[r2SCAN+U] VO [Pmmn]: bulk elastic modulus = 180 GPa
[r2SCAN] Sr2Zn2GeSi [P-6m2]: bulk elastic modulus = 53 GPa
[r2SCAN] tetragonal YCu2Al2 [I4/mmm]: bulk elastic modulus = 103 GPa
[r2SCAN] orthorhombic magnesium molybdate [Cmcm]: bulk elastic modulus = 65 GPa
[r2SCAN] cubic LiNbIrIn [F-43m]: bulk elastic modulus = 167 GPa
[r2SCAN+rVV10] MgWO3(TeO3) [R3]: bulk elastic modulus = 47 GPa
[r2SCAN] cubic MgFeIr2 [Fm-3m]: bulk elastic modulus = 211 GPa
[r2SCAN] rhombohedral Y6RhO12 [R-3]: bulk elastic modulus = 153 GPa
[r2SCAN] tetragonal MnFe4IrSi2 [P-4m2]: bulk elastic modulus = 195 GPa
[r2SCAN] monoclinic ordered Ba1.5Sr3.5In2 [C2/m]: bulk elastic modulus = 16 GPa
[r2SCAN] rhombohedral LaCo2 [R3m]: bulk elastic modulus = 77 GPa
[r2SCAN] monoclinic Cu2ZrSeS2 [C2/m]: bulk elastic modulus = 52 GPa
[r2SCAN+U] maricite-type AgMnVO4: bulk elastic modulus = 104 GPa
[r2SCAN] Pt2AuAl [P4/mmm]: bulk elastic modulus = 199 GPa
[r2SCAN+rVV10] orthorhombic Sr3Pd2Sb3 [Cmcm]: bulk elastic modulus = 60 GPa
[r2SCAN] trigonal Ti2Co4Ga3 [P-3m1]: bulk elastic modulus = 157 GPa
[r2SCAN] tetragonal SrRhGeN [P4/nmm]: bulk elastic modulus = 107 GPa
[r2SCAN+U] trigonal Sr3Fe2RuO9 [P-3m1]: bulk elastic modulus = 169 GPa
[r2SCAN] orthorhombic NdMnB4 [Pbam]: bulk elastic modulus = 170 GPa
[r2SCAN] tetragonal CrNi2Pt [I-4m2]: bulk elastic modulus = 199 GPa
[r2SCAN] Ti5In2Sn [I4/mmm]: bulk elastic modulus = 106 GPa
[r2SCAN] tetragonal Pd3Zn2 [P4/mmm]: bulk elastic modulus = 164 GPa
[r2SCAN] Ni2In-type Zr2Al: bulk elastic modulus = 108 GPa
[r2SCAN+U] monoclinic Y2NiTiO6 [P21/c]: bulk elastic modulus = 189 GPa
[r2SCAN] rhombohedral Ca3TaO6 [R-3]: bulk elastic modulus = 110 GPa
[r2SCAN] hexagonal Mn2Sn [P63/mmc]: bulk elastic modulus = 69 GPa
[r2SCAN] TiNb4Mo5 [P4/mmm]: bulk elastic modulus = 214 GPa
[r2SCAN] Ta4Ni2N [Fd-3m]: bulk elastic modulus = 260 GPa
[r2SCAN+rVV10] monoclinic Ba3Pt2As4 [C2/m]: bulk elastic modulus = 67 GPa
[r2SCAN] cubic HfCrFeAl [F-43m]: bulk elastic modulus = 131 GPa
[r2SCAN+rVV10] tetragonal europium oxybromide [P4/nmm]: bulk elastic modulus = 40 GPa
[r2SCAN] orthorhombic TaFeP [Pnma]: bulk elastic modulus = 285 GPa